{"compound": "FeNiAu₂", "space_group": "P4mm, tetragonal", "method": "PET-OMat-S (machine-learned potential)", "lowest optical phonon at the zone centre (negative if imaginary) [cm⁻¹]": 57.03}
{"compound": "K2AgAuSe2", "space_group": "P-6m2", "method": "DFT-HSE06", "lowest optical phonon at the zone centre (negative if imaginary) [cm⁻¹]": 34.46}
{"compound": "Tl₂FeSe₂", "space_group": "Ibam, orthorhombic", "method": "DFT-PBEsol", "remark": "not the ground state; doubtful: it relaxed to a cell whose proportions differ from the given one's by over 8%", "lowest optical phonon at the zone centre (negative if imaginary) [cm⁻¹]": 28.76}
{"compound": "Nb₂CrRh", "space_group": "P4/mmm, tetragonal", "method": "PET-OMat-S (machine-learned potential)", "lowest optical phonon at the zone centre (negative if imaginary) [cm⁻¹]": 118.4}
{"compound": "beta-BBO (BaB₂O₄)", "system": "+2% uniaxial strain along [0001], other dimensions held", "method": "DFT-PBEsol", "lowest optical phonon at the zone centre (negative if imaginary) [cm⁻¹]": 47.12, "mean electronic relative permittivity": 2.841, "long-wavelength refractive index (mean over directions)": 1.686, "birefringence (extraordinary less ordinary index)": -0.136, "experiment": "unstrained BaB2O4 (beta, R3c): size of the birefringence 0.118; unstrained BaB2O4 (β, R3c): refractive index 1.66 (single crystal)"}
{"compound": "C₁₈H₁₅ClF₃NO", "space_group": "P1, triclinic", "method": "SevenNet-l3i5+D3(BJ) (machine-learned potential)", "lowest optical phonon at the zone centre (negative if imaginary) [cm⁻¹]": 37.10}
{"compound": "NaNbO₃", "space_group": "Pm3̄m, cubic", "system": "at 2 GPa", "method": "WC", "lowest optical phonon at the zone centre (negative if imaginary) [cm⁻¹]": -159.5}
{"compound": "Cs₂KHTe₂O₈", "space_group": "C2/m, monoclinic", "method": "MACE-MPA-0 (machine-learned potential)", "lowest optical phonon at the zone centre (negative if imaginary) [cm⁻¹]": -326.9}
{"compound": "Gd3MgCd12", "space_group": "P-6m2", "method": "PET-OMat-S (machine-learned potential)", "lowest optical phonon at the zone centre (negative if imaginary) [cm⁻¹]": 29.75}
{"compound": "LuCuMgAs₂", "space_group": "P3m1, trigonal", "method": "PET-MAD-S 1.6 (machine-learned potential)", "lowest optical phonon at the zone centre (negative if imaginary) [cm⁻¹]": 65.28}
{"compound": "C₅H₁₂N₂S", "space_group": "P2₁/c, monoclinic", "system": "at 2 GPa", "method": "HSE06+D3(BJ)", "lowest optical phonon at the zone centre (negative if imaginary) [cm⁻¹]": 49.17}
{"compound": "Rh2Al2Sn", "space_group": "P-3m1", "method": "PET-OMAD-S (machine-learned potential)", "lowest optical phonon at the zone centre (negative if imaginary) [cm⁻¹]": 115.2}
{"compound": "Cu₂ZnGaTe₄", "space_group": "I4̄, tetragonal", "method": "DFT-PBEsol", "lowest optical phonon at the zone centre (negative if imaginary) [cm⁻¹]": 58.78}
{"compound": "In₂Ga₃As₂Sb₃", "space_group": "R3m, rhombohedral", "method": "PET-MAD-S 1.6 (machine-learned potential)", "lowest optical phonon at the zone centre (negative if imaginary) [cm⁻¹]": 29.46}
{"compound": "Bi₂SbAsS₆Se₂", "space_group": "P1, triclinic", "method": "PET-MAD-S 1.6 (machine-learned potential)", "lowest optical phonon at the zone centre (negative if imaginary) [cm⁻¹]": 35.84}
{"compound": "CaTiH₅", "space_group": "Imma, orthorhombic", "method": "SevenNet-0 (machine-learned potential)", "remark": "doubtful: it relaxed to a cell whose proportions differ from the given one's by over 8%", "lowest optical phonon at the zone centre (negative if imaginary) [cm⁻¹]": -349.0}